Calculated properties

Crystal	Symmetry	Method	Calculated fundamental gap including spin–orbit effects [eV]
tetragonal Cu2AuAsSe4	I-42m, no. 121	HSE06	0.00
tetragonal Sr-Zn-Sn-Bi compound Sr2Zn4Sn3Bi	P-4m2, no. 115	r²SCAN	0.00